Computed values

compound & system & method & remark & min. d(Zn–O), adsorbate Zn to surface O [Å] & largest change in Zn–C bond distance upon adsorption [Å] \\
\hline
ZnEt2 adsorbed on β-Si3N4(0001) with 6.0 OH and 6.0 NH per nm² & coverage 0.67 per nm², intact & r2SCAN+rVV10 & the surface is metastable, as it has a lower form & 2.58 & 0.010 \\
ZnMe2 adsorbed on hydroxylated wurtzite ZnO(10-10), with 3.0 terminal OH, 3.0 bridging OH and 3.0 H2O per nm² & coverage 0.75 per nm², intact & r2SCAN+rVV10 & - & 2.44 & 0.035 \\